Simulation summary

BaLaS2F (space group P4/nmm), (100)-plane biaxial strain: +1% by DFT-HSE06 → calculated band gap 1.3 eV
Ba2CaV2O8 (space group R-3m) by DD-r²SCANH → calculated band gap 6.8 eV